Calculated properties

Compound; Symmetry; Method; Remark; net spin moment [μ_B/atom]
Ta3Se2; I4/mmm; r2SCAN+rVV10; -; 0.00
scheelite-type AgIO4; -; DFT (r2SCAN); -; 0.00
BiS; P-3m1; r2SCAN+rVV10; -; 0.00
SrSiN2; C2/c; DFT (r2SCAN); -; 0.00
Co2TaTe2; P21/m; DFT (r2SCAN); the magnetic order is undecided; 0.09
MgGaAlSi10O24; P1; DFT (PBEsol); -; 0.00
PbCu15Zn8AlSi7Te32; P1; HSEsol; -; 0.00
Al6O; P3m1; r2SCAN+rVV10; -; 0.00
ZrW2N4; Pbcn; DFT (r2SCAN); -; 0.00
IrAg71Al8; P4/m; DFT (r2SCAN); -; 0.00
CoNiPt2; P4/mmm; DFT (r2SCAN); -; 0.95
W16Mo15Ru; Cm; DFT (r2SCAN); -; 0.00
Rb2HfTe3; P21/c; r2SCAN+rVV10; -; 0.00
Na2ZnNiO4; P2/m; DFT (r2SCAN); the magnetic order is undecided; 0.01
Al2Ge5O13; P2/m; r2SCAN+rVV10; -; 0.00
BiCuF8; P21/c; HSE06+D3; -; 0.00
YBi4; R-3m; DFT (r2SCAN); -; 0.00
B-Nb2O5; -; DFT (r2SCAN); -; 0.00
Bi23MoAs8Se24; Cm; r2SCAN+rVV10; the magnetic order is undecided; 0.05
BiMg3Al5Te9; P1; r2SCAN+rVV10; -; 0.00
ilmenite-type CuVO3; R-3; r2SCAN+rVV10; -; 0.00
K2Cd3Te4; Pm; r2SCAN+rVV10; -; 0.00
NaTi4W18Bi4; P4/mmm; DFT (r2SCAN); -; 0.00
Ti2TaAuC2; P63/mmc; DFT (r2SCAN); -; 0.00